First-principles data

At the DFT-PBEsol level, ordered Sc₀.₂₅Al₀.₇₅N in Cm, No. 8 (remark: doubtful: the cell and its end members may not have kept one structure) shows an AlN–ScN mixing energy (P63mc endmembers as reference) of 118.7 meV per atom. At the DFT-PBEsol level, ScAuSi in F4̄3m, No. 216 (remark: without LO-TO splitting) shows a top zone-centre optical mode of 269 cm^-1.